Crystal; Space group; Functional; Remark; Alloy formation enthalpy from the I4/mmm parent compounds K4OBr2 and Na4OBr2 [meV/atom]
Na2K2OBr2; I4/mmm; DFT-PBEsol; doubtful: the cell and its end members may not have kept one structure; 67.31
NaK3OBr2; I4mm; rSCAN; doubtful: it includes the strain energy of another functional's geometry; 44.97
Na3KOBr2; Immm; DFT-PBEsol; doubtful: the cell and its end members may not have kept one structure; 47.13